DFT results

Within CCSD(T)//ωB97X-D3(BJ), the gas-phase dissociative ionization e⁻ + TeHMe → TeMe⁺ + H + 2 e⁻ (remark: not checked against measurements) is found to have a thermochemical threshold energy at 0 K of 11.02 eV.
Within ωB97M-V//ωB97X-D3(BJ), the gas-phase dissociative electron attachment e⁻ + SiMe3(NH2) → SiMe3⁻ + NH2 (remark: not checked against measurements) is found to have a thermochemical threshold energy at 0 K of 3.80 eV.
Within PBE0-D3(BJ)//ωB97X-D3(BJ), the gas-phase dissociative ionization e⁻ + ZnMe(CH2Ph) → ZnMe + CH2Ph⁺ + 2 e⁻ (remark: not checked against measurements) is found to have a thermochemical threshold energy at 0 K of 9.77 eV.
Within r2SCAN-D4//ωB97X-D3(BJ), the gas-phase dissociative ionization e⁻ + OsO3F2 → OsO2F2⁺ + O + 2 e⁻ (remark: not checked against measurements) is found to have a thermochemical threshold energy at 0 K of 14.23 eV.
Within r2SCAN-D4//ωB97X-D3(BJ), the gas-phase DEA reaction SiOBr₂ + e⁻ → SiOBr⁻ + Br (remark: not checked against measurements) is found to have a thermochemical threshold energy at 0 K of 0.49 eV.
Within r2SCAN-D4//ωB97X-D3(BJ), the gas-phase dissociative electron attachment e⁻ + SiH2Et2 → SiHEt2⁻ + H (remark: not checked against measurements) is found to have a thermochemical threshold energy at 0 K of 2.88 eV.
Within CCSD(T)//ωB97X-D3(BJ), the reaction PCl₂(NCO)(g) + e⁻ → PCl(NCO)(g) + Cl⁻(g) (remark: not checked against measurements) is found to have a thermochemical threshold energy at 0 K of -0.27 eV.
Within CCSD(T)//ωB97X-D3(BJ), the gas-phase ion-pair formation e⁻ + TeCl(NH2) → TeCl⁺ + NH2⁻ + e⁻ (remark: not checked against measurements) is found to have a thermochemical threshold energy at 0 K of 10.48 eV.
the gas-phase ion-pair formation e⁻ + OsO2Cl2 → OsO2Cl⁺ + Cl⁻ + e⁻ was studied in PBE0-D3(BJ)//ωB97X-D3(BJ) (remark: not checked against measurements), where its thermochemical threshold energy at 0 K equals 8.95 eV.
dissociative ionization of gas-phase RuOBr by electron impact to give RuBr⁺ + O + 2e⁻ was studied in ωB97M-V//ωB97X-D3(BJ) (remark: not checked against measurements; a ground state's spin is unsure), where its thermochemical threshold energy at 0 K equals 12.55 eV.
Within PBE0-D3(BJ)//ωB97X-D3(BJ), the gas-phase dissociative electron attachment e⁻ + GaMe2(CH2tBu) → GaMe2⁻ + CH2tBu (remark: not checked against measurements) is found to have a thermochemical threshold energy at 0 K of 2.10 eV.
dissociative ionization of gas-phase SiClBr₂I by electron impact to give SiClBr₂⁺ + I + 2e⁻ was studied in r2SCAN-D4//ωB97X-D3(BJ) (remark: not checked against measurements), where its thermochemical threshold energy at 0 K equals 10.66 eV.
Within ωB97M-V//ωB97X-D3(BJ), the gas-phase dissociative electron attachment e⁻ + Nb(NtBu)F2 → Nb(NtBu)F⁻ + F (remark: not checked against measurements; a ground state's spin is unsure) is found to have a thermochemical threshold energy at 0 K of 5.25 eV.
the gas-phase EI fragmentation pathway FeI₂(CO)₂ + e⁻ → FeI(CO)₂ + I⁺ + 2e⁻ was studied in B2GP-PLYP-D3(BJ)//ωB97X-D3(BJ) (remark: not checked against measurements; includes a large, rough spin-orbit shift; a ground state's spin is unsure), where its thermochemical threshold energy at 0 K equals 12.24 eV.
Within ωB97M-V//ωB97X-D3(BJ), the gas-phase dissociative ionization e⁻ + TaCl4(OSiMe3) → TaCl4⁺ + OSiMe3 + 2 e⁻ (remark: not checked against measurements) is found to have a thermochemical threshold energy at 0 K of 12.10 eV.
the dissociative ionization channel Ni(allyl)(g) + e⁻ → Ni(g) + allyl⁺(g) + 2 e⁻ was studied in CCSD(T)//ωB97X-D3(BJ) (remark: not checked against measurements), where its thermochemical threshold energy at 0 K equals 10.40 eV.